First-principles data

formula & system & method & remark & result \\
\hline
interstitial H near the interface of HfO2/SiO2 on Si(001) & 1.4 Å into the amorphous SiO2 from interface 1, the upper (001) face of Si against SiO2, bonded to 2 Si at charge +1, bonded to 1 Si at charge -1 & HSE06 & one site in one model; its rebonding leaves an atom further out short of a bond; its depth differs with its charge; this method missed its lab check & effective correlation energy U for defect charge q = 0 0.25 eV \\
V_O near the Al$_{2}$SiO$_{5}$/GaN(0001) interface & 0.8 Å into the amorphous Al2SiO5 from interface 1, the Ga face, (0001), of GaN against Al2SiO5, at a site bonded to 2 Al + 1 Ga & TASK & one site in one model; a lower structure may be missing; the same calculation in HSE06 missed its lab check & effective correlation energy U for defect charge q = +1 0.34 eV \\
an N vacancy near the interface of HfO2 on GaN(0001) & 0.9 Å into the GaN from interface 2, the N face, (000-1), of GaN against HfO2, at a site bonded to 3 Ga + 1 Hf & HSE06 & one site in one model; this method missed its lab check & effective correlation energy U for defect charge q = 0 -0.21 eV; effective correlation energy U for defect charge q = -1 1.10 eV; effective correlation energy U for defect charge q = -2 -0.38 eV \\
single O vacancy in the near-interface region of an amorphous SiO$_{2}$/(010)-oriented β-Ga$_{2}$O$_{3}$ structure & 1.5 Å into the amorphous SiO2 from interface 1, at a site bonded to 2 Si & r2SCAN & one site in one model; includes a wider rearrangement of the stack; the same calculation in HSE06 missed its lab check & effective correlation energy U for defect charge q = +1 -1.90 eV \\
missing O atom near the interface of an Al$_{2}$O$_{3}$ film on Ge(001) & 6.0 Å into the amorphous Al2O3 from interface 2, the lower (001) face of Ge against Al2O3, at a site bonded to 3 Al & HISS & one site in one model; includes a wider rearrangement of the stack; not converged with the cell's size; a lower structure may be missing; the same calculation in HSE06 missed its lab check & effective correlation energy U for defect charge q = +1 0.73 eV \\
C-site vacancy in the interface region of SiO$_{2}$ on a 4H-SiC(1$\bar{1}$00) substrate & 3.7 Å into the 4H-SiC from interface 1, at a site bonded to 4 Si & TASK & one site in one model; the same calculation in HSE06 missed its lab check & effective correlation energy U for defect charge q = +1 0.30 eV; effective correlation energy U for defect charge q = 0 1.21 eV; effective correlation energy U for defect charge q = -1 -0.03 eV \\
an In vacancy near the interface of Al2O3 on As-terminated In0.5Ga0.5As(001) & 8.4 Å into the In0.5Ga0.5As from interface 2, the lower As-terminated (001) face of In0.5Ga0.5As against Al2O3, at a site bonded to 4 As & TASK & one site in one model; the defect moves or rebonds away from this site; a broken-symmetry spin state; the same calculation in HSE06 missed its lab check & effective correlation energy U for defect charge q = -1 0.52 eV \\
interstitial H near the interface of GeO2 on Ge(111) & 2.2 Å into the amorphous GeO2 from interface 1, bonded to 1 O at charge +1, bonded to 1 O at charge -1 & TASK & one site in one model; includes a wider rearrangement of the stack; the H stays a proton, with its electrons on the stack's own atoms; the same calculation in HSE06 missed its lab check & effective correlation energy U for defect charge q = 0 -0.24 eV \\